* Al₃P₂As(100) slab in Pmn2₁, #31, slab thickness = 3.9 Å: PET-OMAD-S (machine-learned potential) E_surf 0.78 J m-2
* CrMo₃N₄(112̄0) slab in P6̄m2, #187, slab thickness = 5.6 Å: DFT-LDA (remark: doubtful: it includes the strain energy of another functional's geometry) E_surf 2.86 J m-2
* Ga2PAs in P3m1, (11-20) surface, 7.8 Å film: DFT-LDA E_surf 0.77 J m-2
* ordered Zr₀.₅Ti₀.₅Si(100) slab in P2₁/m, #11, slab thickness = 15.4 Å: DFT-LDA (remark: doubtful: it includes the strain energy of another functional's geometry) E_surf 2.13 J m-2
* sphalerite-type CdSe(110) slab, slab thickness = 8.7 Å: PBE+D4 E_surf 0.44 J m-2
* Co₉NbTa₂(0001) slab in P3̄m1, #164, slab thickness = 12.6 Å: GGA-PBE E_surf 2.72 J m-2
* NbTaAsP(010) slab in Imm2, #44, slab thickness = 6.8 Å: GGA-PBEsol E_surf 2.73 J m-2
* Rb2CaH4 in I4/mmm, (001) surface, 7.3 Å film: WC (remark: doubtful: it includes the strain energy of another functional's geometry) E_surf 0.13 J m-2
* WMoC in P3m1, (11-20) surface, 6.1 Å film: GGA-PBEsol E_surf 3.51 J m-2
* GaKF₄(100) slab in I4̄m2, #119, slab thickness = 3.7 Å: GGA-PBEsol (remark: doubtful: the pseudopotential, basis or grid may have caused an error) E_surf 0.11 J m-2
* Ti2VCN2 in P3m1, (11-20) surface, 5.9 Å film: SevenNet-l3i5 (machine-learned potential) E_surf 2.50 J m-2
* fcc Ni(001) slab, slab thickness = 8.7 Å: GGA-PBE (remark: doubtful: it includes the strain energy of another functional's geometry) E_surf 2.21 J m-2 [measured: Ni (Fm-3m): mean surface energy 1.94 J/m² (at melting point, in vacuum, zero creep)]
* Ru in Fm-3m, (111) surface, 6.6 Å film: WC (remark: doubtful: it includes the strain energy of another functional's geometry) E_surf 2.59 J m-2
* ScVAl2 in Pmmm, (110) surface, 6.9 Å film: MACE-MPA-0 (machine-learned potential) E_surf 1.20 J m-2
* pseudobrookite-type Ti₂MgO₅(001) slab, slab thickness = 15.2 Å: rigid-ion Morse (force field) E_surf 1.41 J m-2
* Ru2CoNi in Pmmm, (110) surface, 6.3 Å film: GGA-PBE (remark: doubtful: it includes the strain energy of another functional's geometry) E_surf 2.05 J m-2
* PbGeO3 in C2/m, (001) surface, 6.7 Å film: GGA-PBEsol E_surf 0.33 J m-2
* rhombohedral Sb(112̄0) slab in R3̄m, #166, slab thickness = 6.6 Å: r2SCAN meta-GGA E_surf 0.45 J m-2
* NiFeB₂(100) slab in Pmn2₁, #31, slab thickness = 6.1 Å: PET-OMat-S (machine-learned potential) E_surf 2.80 J m-2
* Co₂C(001) slab in Pnnm, #58, slab thickness = 7.1 Å: PET-OMat-S (machine-learned potential) E_surf 2.50 J m-2
* Cu3Al in Pmmn, (100) surface, 4.2 Å film: EAM (force field) E_surf 1.43 J m-2
* CdZnTe2 in Pmn21, (100) surface, 6.8 Å film: PET-MAD-S 1.6+D3(BJ) (machine-learned potential) E_surf 0.40 J m-2
* ThCr2Si2-type BaRu2As2 in I4/mmm, (101) surface, 7.9 Å film: PET-OMat-S (machine-learned potential) E_surf 1.11 J m-2
* delta-WN in P-6m2, (11-20) surface, 8.5 Å film: GGA-PBEsol E_surf 2.06 J m-2
* delta-Al₃Pd₂(0001) slab, slab thickness = 20.9 Å: EAM (force field) E_surf 0.88 J m-2
* SnNi₃(100) slab in Pmmn, #59, slab thickness = 8.6 Å: GGA-PBE E_surf 1.37 J m-2
* ferroelectric orthorhombic HfO₂(100) slab, slab thickness = 10.5 Å: SevenNet-l3i5 (machine-learned potential) E_surf 1.09 J m-2
* CuIr₂(101) slab in I4/mcm, #140, slab thickness = 5.3 Å: GGA-PBE (remark: doubtful: it includes the strain energy of another functional's geometry) E_surf 1.40 J m-2
* ZnCu₂(100) slab in C2/m, #12, slab thickness = 7.9 Å: GGA-PBE E_surf 1.26 J m-2
* AlIn₂As₃(100) slab in I4̄m2, #119, slab thickness = 8.5 Å: r2SCAN meta-GGA (remark: doubtful: it includes the strain energy of another functional's geometry) E_surf 0.64 J m-2
* AlGa₂Sb₃(100) slab in Imm2, #44, slab thickness = 8.8 Å: GGA-PBE E_surf 0.47 J m-2
* NiCoSi₄(101) slab in P4/mmm, #123, slab thickness = 12.4 Å: DFT-LDA (remark: doubtful: it includes the strain energy of another functional's geometry) E_surf 1.64 J m-2